{"compound": "RbZnSF", "space_group": "P63mc, #186", "method": "r2SCAN", "total magnetic moment per atom [Bohr magnetons per atom]": 0.00}
{"compound": "LaYO2Te", "space_group": "Cmcm, #63", "method": "r2SCAN", "total magnetic moment per atom [Bohr magnetons per atom]": 0.00}